First-principles data

Crystal & Case & Theory & Remark & Result \\
\hline
bare Ru(0001) & reaction Hf(NMe2)4 → C8H23HfN4* + H* (by C-H scission; Hf(NMe2)4 = tetrakis(dimethylamido)hafnium) at a full inhibitor layer of 3-hexyne (bound by hexyne → C6H9* + ½ H2; 3.2 per nm²), 1.57 nm² cell & r²SCAN+rVV10 & not checked against measurements; a product has no bond to the surface, and might desorb & reaction energy before product desorption, relative to the separated reactants 0.39 eV \\
amorphous SiO$_{2}$ network & reaction Si-O + NH3 → Si-NH2 + H-O of one molecule with one Si-O bond, attack at Si 4-fold coordinated by O, leaving O 2-fold coordinated by Si with a 157° bond angle, one 1.65 Å bond chosen for low TS and product energies & rev-vdW-DF2 on r²SCAN+rVV10 geometries & the same calculation in r2SCAN+rVV10 missed its lab check on reaction energies; a learned potential made the glass & reaction energy ΔE referenced to the isolated molecule and the bare glass, negative if favorable -0.10 eV \\
clean W(110) surface & reaction [C5H7O2]* + Mo(MeCp)(CO)2(NO) → [C5H7O2]Mo(MeCp)(CO)(NO)* + CO (Mo(MeCp)(CO)2(NO) = dicarbonyl(methylcyclopentadienyl)(nitrosyl)molybdenum) at a full inhibitor layer of acetylacetone (enol) (bound by Hacac → C5H7O2* + ½ H2; 2.7 per nm²), lateral cell area: 1.48 nm² & optB88-vdW//r²SCAN+rVV10 & not checked against measurements; the separated products may be too high & net reaction energy with reactants and products at infinite separation 1.78 eV \\
surface step CH$_{3}$CH* + O* → CH$_{3}$C* + OH* on the (111) face of iridium & - & RPBE//rev-vdW-DF2 & not checked against measurements & reaction energy E$_{rxn}$, non-interacting separate adsorbates -0.76 eV \\
SiH$_{3}$Br* → SiH$_{2}$Br* + H* on Mo(111) & - & rev-vdW-DF2 & not checked against measurements & reaction energy E$_{rxn}$, non-interacting separate adsorbates -0.69 eV \\
Rh(CH$_{2}$CHCHCH$_{2}$)* → Rh(CH$_{2}$CHCCH$_{2}$)* + H* on Rh(111) & - & optB88-vdW//rev-vdW-DF2 & this method puts whole depositions too far uphill & reaction energy E$_{rxn}$, non-interacting separate adsorbates -0.02 eV \\
pristine (100) surface of TiN & reaction butanal → C4H8O* (in which its C bonds to the surface's N), lateral cell area: 1.16 nm² & rev-vdW-DF2//r²SCAN+rVV10 & not checked against measurements & reaction energy before product desorption, relative to the separated reactants -0.95 eV \\
splitting of Co(CH$_{2}$CHCH$_{2}$)(CO)$_{2}$* into co-products Co(CO)$_{2}$* and CH$_{2}$CHCH$_{2}$* on the (0001) face of cobalt & - & RPBE//rev-vdW-DF2 & this method puts whole depositions too far uphill & reaction energy E$_{rxn}$, non-interacting separate adsorbates -0.09 eV \\
fluorinated α-Al2O3(0001), with 15.3 F per nm² & ligand transfer F* + BCl3 → Cl* + BFCl2, which hands Cl to a top Al atom (originally bonded to 3 O and 3 F; already with 2 Cl in place of as many F), 1.37 nm² cell & rev-vdW-DF2//r²SCAN+rVV10 & not checked against measurements; a state may be metastable & net reaction energy including product desorption, relative to the separated reactants, for the lowest-energy surface form found 0.80 eV \\
the reaction CH3C(CH)OH* → CH3C(C)OH* + H* on Cu(111) & - & optB88-vdW//rev-vdW-DF2 & not checked against measurements & reaction energy E$_{rxn}$, non-interacting separate adsorbates 0.28 eV \\
reaction AlH2(acac)* → AlH(acac)* + H* on Al/Rh-terminated RhAl(110) & acac: acetylacetonate & rev-vdW-DF2 & this method puts whole depositions too far uphill & reaction energy E$_{rxn}$, non-interacting separate adsorbates -0.04 eV \\
elementary step CH$_{3}$CH$_{2}$CH$_{2}$* + * → CH$_{3}$CHCH$_{2}$* + H* on CoSi$_{2}$(111) with Si termination & - & r²SCAN+rVV10//rev-vdW-DF2 & not checked against measurements & reaction energy E$_{rxn}$, non-interacting separate adsorbates 0.32 eV \\